## CdMg2TeSe2 in P21
PBEsol results
electron effective mass: 0.15 m0

## Mg2Be4SeS5 in P1
optB86b-vdW results
electron effective mass: 0.40 m0

## Zn2Cd3SeTe4 in I-4m2
r²SCAN results
electron effective mass: 0.10 m0

## SrGeCl in R-3m
HSE06 results
electron effective mass: 0.09 m0